Calculated properties

Ge1 S8 Si1 Sn2 (Imm2)
functional: DFT-PBEsol
mean atomic volume: 20.9 Å³ per atom